Hf2VTiN4 (Pmm2) was studied in SevenNet-0 (machine-learned potential), where its volume equals 10.5 A^3/atom.